r2SCAN+rVV10//rev-vdW-DF2 predicts that the reaction NiCl2* + H* → NiCl* + HCl* on Ni/Si-terminated NiSi(111) precovered with 2.6 H per nm² (1.16 nm² cell) (remark: the same calculation in rev-vdW-DF2 missed its lab check on clean surfaces' barriers; the layer rearranges into a higher form than its reference, and a lower one may exist; the barrier may be too low, as DFT didn't follow the whole path) has a reverse activation barrier from the separately adsorbed products of 0.17 eV.